Simulation summary

| Crystal | Space group | Case | Functional | Remark | Result |
|---|---|---|---|---|---|
| tetragonal Ba2TiNbO6 | P4/mmm, tetragonal | -1% biaxial strain parallel to (001) | PET-OMat-S (machine-learned potential) | - | volume per atom 13.6 Å³ per atom |
| GeTaVS6 | - | 2D slab | LDA | doubtful: the gap is so narrow that the bands may be inverted | hole effective mass m_h* harmonically averaged over directions 0.908 m₀ |
| orthorhombic Ag3Sb | Pmm2, orthorhombic | - | PBEsol | - | wavenumber of the lowest-lying optical phonon at the Brillouin zone centre (negative if imaginary) 59.35 1/cm |
| tetragonal Li2MnCoAs2 | P-4m2, tetragonal | +2.4% biaxial strain parallel to (001) | MACE-MPA-0 (machine-learned potential) | - | volume per atom 15.5 Å³ per atom |
| orthorhombic WMo2Si6 | C222, orthorhombic | uniaxial strain ∥ [100]: -1% | PBEsol | - | wavenumber of the lowest-lying optical phonon at the Brillouin zone centre (negative if imaginary) 170.3 1/cm |
| tetragonal CaMgF4 | P4/mmm, tetragonal | - | PBEsol | - | volume per atom 11.7 Å³ per atom |
| orthorhombic Nb2TaVO8 | Cmm2, orthorhombic | - | r2SCAN | not the ground state; doubtful | volume per atom 11.5 Å³ per atom |
| rhombohedral Mg2SiGeO6 | R3, rhombohedral | - | MACE-MPA-0 (machine-learned potential) | without LO-TO splitting | ω_max(Γ) 741 1/cm |
| half-Heusler MgNiBi | - | - | optB86b-vdW | - | volume per atom 20.1 Å³ per atom |
| monoclinic SnSi3CGe3 | Cm, monoclinic | uniaxial strain ∥ [100]: -1% | GFN1-xTB (tight binding) | - | volume per atom 20.0 Å³ per atom |
| K3NaCrCl6 | R-3m | at 4 GPa | r2SCAN | - | net magnetic moment μ 0.36 μB per atom |
| trigonal Mo2Rh3 | P-3m1, trigonal | - | vdW-DF-C09 | doubtful: it includes the strain energy of another functional's geometry | enthalpy of formation 0.10 eV atom⁻¹ |
| tetragonal ordered CdSe0.5Te0.5 | P-4m2, tetragonal | - | PBE | - | enthalpy of formation -0.50 eV atom⁻¹ |
| Na2ZnMnO4 | P-6m2 | - | PBE | - | DOS within ~0.2 eV of E_F 0.530 states/eV per atom |
| hexagonal Sr4Fe3Au6In13 | P-6m2, hexagonal | - | PBE | - | calculated E_g sampled on the k-grid (possibly larger than the full-zone gap, set to 0 when less than 0.1 eV) 0.00 eV |
| HfRu2N3 | P-3m1 | - | PBEsol | - | cell parameter a 3.236 Å; length of lattice vector c 6.617 Å; theoretical density 11.70 g/cc; average nearest-neighbor distance ⟨d_NN⟩ 2.140 Å |
| hexagonal MoReTe4 | P-6m2, hexagonal | at 1.5 GPa | rVV10 | - | largest local magnetic moment (spin contribution) 0.432 μB |
| monoclinic PdNi7Si8 | Cm, monoclinic | - | MACE-MPA-0 (machine-learned potential) | - | volume per atom 12.4 Å³ per atom |
| NbWCo6 | P-6m2 | +1.2% biaxial strain in the (0001) plane | MACE-MPA-0 (machine-learned potential) | - | energy relative to the unstrained structure 4.986 meV atom⁻¹; average in-plane stress (tensile positive) 5.461 GPa |
| FeNi2 | Cmmm | -0.75% biaxial strain in the (100) plane | PET-OMat-S (machine-learned potential) | - | energy relative to the unstrained structure 0.788 meV atom⁻¹; average in-plane stress (tensile positive) -1.585 GPa |
| HfV | P-6m2 | at 20 GPa | AM05 | - | DOS within ~0.2 eV of E_F 1.701 states/eV per atom; Fermi velocity averaged over the Fermi surface 2.346 10⁵ m/s; largest local magnetic moment (spin contribution) 0.000 μB |
| monoclinic Y6ScAlN8 | P2/m, monoclinic | - | PBEsol | - | enthalpy of formation -1.73 eV atom⁻¹ |
| ilmenite-type CaSnO3 | - | uniaxial strain ∥ [0001]: +0.5% | HSE06@PBE | - | calculated E_g^dir 4.988 eV |
| B2 PdAl | Pm-3m | - | r2SCAN | - | volume per atom 14.2 Å³ per atom |